Simulation summary

Q: What does r2SCAN give for Ca2GePd4Sb3 (space group P-4m2)?
A: The plasma energy ħω_p is 4.72 eV, the square root of the mean-square Fermi velocity is 6.31 ×10⁵ m/s, the ρ_0 × λ is 14.7 ×10⁻¹⁶ Ω m², the lowest plasma frequency ω_p is 4.32 eV, the largest principal plasma frequency is 4.91 eV and the product of resistivity and electron mean free path along the most favourable axis is 13.3 ×10⁻¹⁶ Ω m².

Task: estimate the r2SCAN result for the ytterbium germanide Yb2Ge (space group Pnma).
Answer: plasma energy ħω_p 0.94 eV, square root of the mean-square Fermi velocity 1.57 ×10⁵ m/s, ρ_0 × λ 115 ×10⁻¹⁶ Ω m², lowest plasma frequency ω_p 0.77 eV, largest principal plasma frequency 1.04 eV and product of resistivity and electron mean free path along the most favourable axis 94.4 ×10⁻¹⁶ Ω m²

Q: What does r²SCAN+U give for CrGeO6Rh (space group P4_2nm)?
A: The plasma energy ħω_p is 0.53 eV, the square root of the mean-square Fermi velocity is 1.41 ×10⁵ m/s, the ρ_0 × λ is 276 ×10⁻¹⁶ Ω m², the lowest plasma frequency ω_p is 0.23 eV, the largest principal plasma frequency is 0.63 eV and the product of resistivity and electron mean free path along the most favourable axis is 202 ×10⁻¹⁶ Ω m².

Task: estimate the r2SCAN result for CsCl-type IrSc.
Answer: plasma energy ħω_p 3.57 eV, square root of the mean-square Fermi velocity 6.76 ×10⁵ m/s and ρ_0 × λ 29.4 ×10⁻¹⁶ Ω m²

Task: estimate the r2SCAN result for SrPd3As2 (space group C2/m).
Answer: plasma energy ħω_p 3.06 eV, square root of the mean-square Fermi velocity 3.78 ×10⁵ m/s, ρ_0 × λ 21.5 ×10⁻¹⁶ Ω m², lowest plasma frequency ω_p 2.52 eV, largest principal plasma frequency 3.70 eV and product of resistivity and electron mean free path along the most favourable axis 16.1 ×10⁻¹⁶ Ω m²

Q: What does r2SCAN give for NbCuSi (space group Pnma)?
A: The plasma energy ħω_p is 2.02 eV, the square root of the mean-square Fermi velocity is 4.58 ×10⁵ m/s, the ρ_0 × λ is 57.5 ×10⁻¹⁶ Ω m², the lowest plasma frequency ω_p is 1.84 eV, the largest principal plasma frequency is 2.19 eV and the product of resistivity and electron mean free path along the most favourable axis is 50.8 ×10⁻¹⁶ Ω m².

Q: What does r2SCAN give for the calcium gallium germanide CaGa2Ge (space group Pnma)?
A: The plasma energy ħω_p is 2.87 eV, the square root of the mean-square Fermi velocity is 5.43 ×10⁵ m/s, the ρ_0 × λ is 36.3 ×10⁻¹⁶ Ω m², the lowest plasma frequency ω_p is 1.52 eV, the largest principal plasma frequency is 4.41 eV and the product of resistivity and electron mean free path along the most favourable axis is 17.5 ×10⁻¹⁶ Ω m².

Task: estimate the r2SCAN result for the La-Co-Pt compound La7CoPt4 (space group Cm).
Answer: plasma energy ħω_p 2.23 eV, square root of the mean-square Fermi velocity 2.80 ×10⁵ m/s, ρ_0 × λ 29.6 ×10⁻¹⁶ Ω m², lowest plasma frequency ω_p 2.06 eV, largest principal plasma frequency 2.35 eV and product of resistivity and electron mean free path along the most favourable axis 26.8 ×10⁻¹⁶ Ω m²

Q: What does r2SCAN give for the Sc-Ga-Al compound Sc5Ga2Al (space group I4/mcm)?
A: The plasma energy ħω_p is 1.88 eV, the square root of the mean-square Fermi velocity is 1.90 ×10⁵ m/s, the ρ_0 × λ is 29.3 ×10⁻¹⁶ Ω m², the lowest plasma frequency ω_p is 1.65 eV, the largest principal plasma frequency is 1.99 eV and the product of resistivity and electron mean free path along the most favourable axis is 26.7 ×10⁻¹⁶ Ω m².

Task: estimate the r2SCAN result for the Ta-Ir-In compound Ta2Ir2In (space group P4/mbm).
Answer: plasma energy ħω_p 3.68 eV, square root of the mean-square Fermi velocity 4.40 ×10⁵ m/s, ρ_0 × λ 17.1 ×10⁻¹⁶ Ω m², lowest plasma frequency ω_p 3.34 eV, largest principal plasma frequency 4.27 eV and product of resistivity and electron mean free path along the most favourable axis 13.0 ×10⁻¹⁶ Ω m²

Q: What does r2SCAN give for Ta10Ga6B (space group P-31m)?
A: The plasma energy ħω_p is 2.87 eV, the square root of the mean-square Fermi velocity is 3.12 ×10⁵ m/s, the ρ_0 × λ is 21.3 ×10⁻¹⁶ Ω m², the lowest plasma frequency ω_p is 2.09 eV, the largest principal plasma frequency is 3.99 eV and the product of resistivity and electron mean free path along the most favourable axis is 12.0 ×10⁻¹⁶ Ω m².

Task: estimate the r2SCAN result for MoRh4Pt3 (space group I4/mmm).
Answer: plasma energy ħω_p 4.91 eV, square root of the mean-square Fermi velocity 3.90 ×10⁵ m/s, ρ_0 × λ 8.67 ×10⁻¹⁶ Ω m², lowest plasma frequency ω_p 3.94 eV, largest principal plasma frequency 5.33 eV and product of resistivity and electron mean free path along the most favourable axis 7.56 ×10⁻¹⁶ Ω m²